Computed values

RuO₄ adsorbate on a clean RuO₂(110) substrate, undissociated, 0.85 molecules/nm²; vdW-DF2; shortest bond from adsorbate O to surface Ru: 2.01 Å